Computed values

When a neutral P-on-Pt antisite (site 1 of 4) in Ca$_{2}$HfP$_{3}$Pt$_{7}$ (I$\bar{4}$m2) (26-atom cell, from the pure elements) is calculated with HSE06 (remark: doubtful: it includes the strain energy of another functional's geometry), the E$_{f}$ is 2.60 eV.
When a neutral missing Al atom (site 5 of 6) in ordered Sc$_{0.125}$Ga$_{0.125}$Al$_{0.75}$N (Pm) (32-atom cell, from the pure elements) is calculated with LDA (remark: doubtful: it includes the strain energy of another functional's geometry), the E$_{f}$ is 9.88 eV.
We ran LDA on a neutral missing B atom (next to 6 Ir) in B$_{4}$Ir$_{3}$Pu$_{2}$Rh$_{3}$ (P6/mmm) (24-atom cell, from the pure elements) (remark: doubtful: it includes the strain energy of another functional's geometry) and found that its E$_{f}$ is 0.13 eV.
We ran r2SCAN on a neutral missing Cu atom (site 2 of 2) in Au$_{12}$Cu$_{3}$Zn (P4/mmm) (32-atom cell, from the pure elements) and found that its E$_{f}$ is 0.27 eV.
When a neutral Ir-on-Mg antisite (next to 3 Ir and 5 Rh) in IrMg$_{4}$Rh$_{3}$ (R$\bar{3}$m) (32-atom cell, from the pure elements) is calculated with PBEsol, the E$_{f}$ is 0.60 eV.
When a neutral Co-on-Mo antisite in TaMoCo5Al (Amm2) (32-atom cell, from the pure elements) is calculated with r²SCAN+rVV10 (remark: doubtful: the cells may be in different spin or electronic states, so their differences needn't come from the stated change), the E$_{f}$ is -0.86 eV.
We ran vdW-DF3-opt2 on a neutral Ru interstitial in In$_{5}$LaRu (P4/mmm) (28-atom cell, from the pure elements) (remark: doubtful: it includes the strain energy of another functional's geometry) and found that its E$_{f}$ is 1.11 eV.
We ran PBEsol on a neutral missing Y atom (next to 4 Ge and 3 Pd) in GePd$_{3}$Y$_{4}$ (Pmm2) (32-atom cell, from the pure elements) and found that its E$_{f}$ is 3.31 eV.